Calculated properties

Crystal & Theory & Result \\
\hline
F-43m GaP(111)B on Fd-3m C(111) & r2SCAN+rVV10 & shortest interatomic distance across the interface 1.86 Å \\
hexagonal MoSe₂(0001)/antifluorite K₂Te(111) interface & r2SCAN+rVV10 & work of separation 0.27 J m⁻²; shortest interatomic distance across the interface 3.49 Å; dipole-induced potential shift at the interface 0.95 eV \\